First-principles data

Rb2NaRhF6 (space group No. 225)
functional: GW (G0W0 from r²SCAN)
calculated electronic band gap: 6.34 eV

alpha-SrCN2
functional: r²SCAN
density-of-states mass of conduction electrons: 0.68 m₀
effective density of states in the conduction band at 300 K: 1.4e+19 cm⁻³
gap to the next-higher conduction band: 0.36 eV
effective hole mass: 1.5 m₀
density of states effective mass of holes: 3.5 m₀
Nv at 300 K: 1.6e+20 cm⁻³

Ac2NiRhO6 (space group No. 14)
functional: r²SCAN+U shifted to the HSE06 gap
refractive index (589 nm, 17° from c): 1.88
RI at 589 nm (along b): 2.15
real part of the refractive index at 589 nm with the electric field 53° off the a axis: 3.60

CuAl2Se4 (space group No. 121)
functional: r²SCAN
magnitude of CQ(Al): 0.821 MHz
max. NQR freq. (Al): 0.246 MHz
electric field gradient (EFG) Vzz at selenium nuclei: -7.79 ×10²¹ V/m²
ηQ(Se): 0.42

Hf6IrIn2 (space group No. 189)
functional: r²SCAN
mean Bader effective charge QB of Hf: 0.99 e
mean Bader effective charge QB of Ir: -2.87 e
mean Bader effective charge QB of In: -1.53 e

YCoCuSi2 (space group No. 119)
functional: r²SCAN
hyperbolic bandwidth: 0.00 eV
mean interband ε″ (800–2500 nm): 24

Sr2SnS4 (space group No. 14)
functional: r²SCAN+rVV10 shifted to the HSE06 gap
lowest photon energy with direct absorption coefficient α_dir ≥ 1 μm⁻¹: 3.05 eV
calculated E_onset − Eg: 0.13 eV
lowest photon energy with direct absorption coefficient α_dir ≥ 10 μm⁻¹: 3.63 eV
coefficient of direct absorption for 589 nm light: 0.00 per μm
ideal solar conversion efficiency of a 0.5 micron thick PV cell without phonon-assisted absorption: 4.1 %

Cr2B (space group I4/mcm)
functional: r²SCAN
nearest-neighbour B–B distance: 2.12 angstrom
minimum Cr–B interatomic distance: 2.18 angstrom